DFT results

monoclinic Ga$_{2}$O$_{3}$, bismuth on the gallium site (Bi$_{Ga}$), octahedral Ga site, neutral charge state, defect concentration 1 × 10²⁰ cm⁻³, T = 300 K, RTA / HSE06 (partly with r2SCAN force constants) + T-matrix and Boltzmann transport (remark: the same calculation in r2SCAN missed its lab check) / ν at 50% cumulative κ$_{L}$ 2.3 THz / phonon mean free path at 50% cumulative thermal conductivity 31 nm
3C-SiC (F-43m), interstitial P, charge +1, no free-carrier scattering, 1e20 defects/cm³, 300 K, relaxation-time approximation / HSE06 (partly with r2SCAN force constants) + T-matrix and Boltzmann transport (remark: the same calculation in r2SCAN missed its lab check on dopants that give free carriers; the defect's scattering is probably a little low; may not be converged in the phonon mesh; from a small supercell, whose images affect the defect strongly) / ν at 50% cumulative κ$_{L}$ 1.9 THz / phonon mean free path at 50% cumulative thermal conductivity 2900 nm
diamond cubic Si (Fd-3m), substitutional strontium (Sr$_{Si}$), q = +1, spin 1/2, with off-center relaxation of Sr, defects at 1×10²⁶ m⁻³, 300 K, single-mode relaxation-time approximation, phonon-electron scattering omitted / HSE06 (partly with r2SCAN force constants) + T-matrix and Boltzmann transport (remark: the same calculation in r2SCAN missed its lab check on dopants that give free carriers; leaves out scattering by the defect's spin or reorientation; rough, as its spin state depends on the k-points; rough, as an atom is too loosely held to be harmonic) / ν at 50% cumulative κ$_{L}$ 1.7 THz / phonon mean free path at 50% cumulative thermal conductivity 170 nm